Simulation summary

## B1 YP, Ba substituting for Y (Ba_Y), 1 in every 16 substituted
DFT-PBE results
electronic density of states near the Fermi level (within about 0.4 eV): 0.166 states/eV per atom

## ZnGeN2 (R3m), (11-20) surface, 6.4 Å film
DFT (LDA) results
VBM depth below vacuum: 5.9 eV